| Compound | Space group | Theory | me* [m_0] |
|---|---|---|---|
| Cs₂Ge₄O₉ | No. 176 | r2SCAN meta-GGA | 0.39 |
| Sr2SnS5 | P21212 | r2SCAN meta-GGA | 0.41 |
| CsRb₅Br₆ | No. 12 | r²SCAN+rVV10 | 0.39 |
| NaWBr₆ | No. 15 | r²SCAN+U+rVV10 | 1.60 |
| Tl₂Bi₂SnS₆ | No. 162 | r²SCAN+rVV10 | 0.47 |
| Na₆Zn(SO₄)₄·2H₂O | No. 2 | r2SCAN meta-GGA | 0.53 |
| Ba₂Sc₂O₅ | No. 123 | r2SCAN meta-GGA | 0.76 |
| CsGd₂Ag₃Te₅ | No. 63 | r²SCAN+rVV10 | 1.00 |